Relaxed structures from a DFT study of the etch step (*Si)3CH + O(g) → (*Si)3C• + OH(g) (O• taking H) on 4H-SiC(000-1), with one H on each top C atom

They can include metastable forms and reference structures, such as a clean host or a free molecule. Learned potentials proposed many of the starting structures, and made any amorphous part.

A slab (C48H24OSi48, net moment 2 μB), relaxed in r2SCAN+rVV10 with the first 36 atoms held:
121
Lattice="10.6518 0 0 -5.3259 9.2248 0 0 0 25" pbc="T T F"
H 0 0 6
H 5.326 0 6
H 2.663 1.537 6
H 7.989 1.537 6
H 0 3.075 6
H 5.326 3.075 6
H -2.663 4.612 6
H 2.663 4.612 6
H 0 6.15 6
H 5.326 6.15 6
H -2.663 7.687 6
H 2.663 7.687 6
Si 0 0 7.491
Si 5.326 0 7.491
Si 2.663 1.537 7.491
Si 7.989 1.537 7.491
Si 0 3.075 7.491
Si 5.326 3.075 7.491
Si -2.663 4.612 7.491
Si 2.663 4.612 7.491
Si 0 6.15 7.491
Si 5.326 6.15 7.491
Si -2.663 7.687 7.491
Si 2.663 7.687 7.491
C 3.551 0 8.114
C 8.877 0 8.114
C 0.888 1.537 8.114
C 6.214 1.537 8.114
C -1.775 3.075 8.114
C 3.551 3.075 8.114
C 0.888 4.612 8.114
C 6.213 4.612 8.114
C -1.775 6.15 8.114
C 3.551 6.15 8.114
C -4.438 7.687 8.114
C 0.888 7.687 8.114
Si 3.551 -0.001 10.005
Si 8.876 0 10.005
Si 0.887 1.537 10.005
Si 6.213 1.537 10.005
Si -1.776 3.074 10.005
Si 3.55 3.074 10.006
Si 0.887 4.612 10.005
Si 6.213 4.612 10.005
Si -1.775 6.149 10.005
Si 3.55 6.15 10.006
Si -4.438 7.687 10.006
Si 0.887 7.687 10.005
C 0 0 10.64
C 5.326 0 10.64
C 2.663 1.538 10.64
C 7.989 1.537 10.639
C 0 3.075 10.639
C 5.326 3.075 10.64
C -2.663 4.613 10.639
C 2.663 4.613 10.64
C 0 6.15 10.64
C 5.326 6.15 10.641
C -2.663 7.688 10.64
C 2.663 7.688 10.64
Si 2.663 1.535 12.525
Si 7.988 1.536 12.524
Si -0.002 3.074 12.524
Si 5.325 3.074 12.525
Si 2.662 4.613 12.524
Si 7.989 4.61 12.524
Si -0.001 6.147 12.525
Si 5.324 6.148 12.525
Si -2.663 7.686 12.525
Si 2.661 7.686 12.525
Si 0 9.223 12.525
Si 5.325 9.224 12.525
C 1.775 0 13.155
C 7.101 0 13.156
C -0.888 1.537 13.152
C 4.439 1.538 13.154
C 1.777 3.075 13.154
C 7.101 3.074 13.152
C -0.888 4.612 13.153
C 4.438 4.613 13.155
C -3.551 6.151 13.154
C 1.775 6.15 13.155
C -0.887 7.687 13.155
C 4.438 7.688 13.155
Si 1.776 0.003 15.048
Si -0.888 1.541 15.048
Si 4.441 1.54 15.048
Si 1.779 3.079 15.047
Si 7.104 3.078 15.048
Si 4.44 4.615 15.049
Si -3.549 6.155 15.047
Si 4.439 7.691 15.048
Si 7.103 0.004 15.051
Si -0.887 4.615 15.053
Si 1.773 6.152 15.05
Si -0.885 7.686 15.05
C 0 0.002 15.642
C 5.326 0.001 15.643
C 2.663 1.54 15.642
C 7.989 1.539 15.641
C 0.004 3.072 15.635
C 5.327 3.076 15.642
C 2.664 4.614 15.643
C 7.984 4.615 15.634
C 0 6.15 15.642
C 5.327 6.152 15.642
C -2.662 7.69 15.642
C 2.663 7.688 15.643
H -0.002 0.005 16.742
H 5.325 0 16.744
H 2.663 1.54 16.743
H 8.002 1.561 16.742
H 0.014 3.063 16.739
H 5.332 3.076 16.743
H 2.658 4.611 16.743
H 7.978 4.614 16.74
H -0.016 6.122 16.741
H 5.329 6.151 16.743
H -2.663 7.686 16.743
H 2.663 7.687 16.744
O -1.308 3.883 18.097
